Simulation summary

| crystal | symmetry | case | functional | remark | ΔHf [eV per atom] |
|---|---|---|---|---|---|
| Nb4Mn4Ru4Al3Ga | P-43m, No. 215 | - | MACE-MPA-0 (machine-learned potential) | - | -0.41 |
| HfTiV10 | C2/m | - | WC | doubtful: it includes the strain energy of another functional's geometry | 0.09 |
| Ca2PdAu | P21/m, No. 11 | - | PBEsol | - | -0.72 |
| Sr2OsRhO6 | R-3, No. 148 | - | MACE-MPA-0 (machine-learned potential) | - | -1.86 |
| InGa5Te3Se3 | Cm, No. 8 | - | r2SCAN+D3(BJ)+SOC | doubtful: it includes the strain energy of another functional's geometry | -0.52 |
| SnGe2 | Imma, No. 74 | - | OFR2 | doubtful: it includes the strain energy of another functional's geometry | 0.05 |
| Ti3Nb3Ge2Si | P-62m, No. 189 | - | HSE06 | doubtful: it includes the strain energy of another functional's geometry | -0.72 |
| CaLaPd2As2 | P-3m1, No. 164 | - | r2SCAN | - | -1.26 |
| Mg6Pt2Ag | P-3m1 | - | HSE06 | doubtful: it includes the strain energy of another functional's geometry | -0.53 |
| In2GaTe2Se | I4mm, No. 107 | - | r2SCAN | - | -0.36 |
| ScIn2Se4 | R-3m | sheet, 1 layer | rev-vdW-DF2 | - | -0.82 |
| Hf3Zr3Fe8In2 | Cm, No. 8 | - | r2SCAN+rVV10 | doubtful: it includes the strain energy of another functional's geometry | 0.02 |
| Ag7Cu2 | P-1, No. 2 | - | MACE-MPA-0 (machine-learned potential) | doubtful: it relaxed to a cell whose proportions differ from the given one's by over 8% | 0.06 |
| Hf6Ga2N | P-3m1, No. 164 | - | r2SCAN+D3(BJ) | - | -0.65 |
| SrIrIn2 | Cmcm, No. 63 | - | PBEsol | - | -0.41 |
| Tl2Cu2HfSe4 | C2/m | - | PET-OMAD-S (machine-learned potential) | - | -0.64 |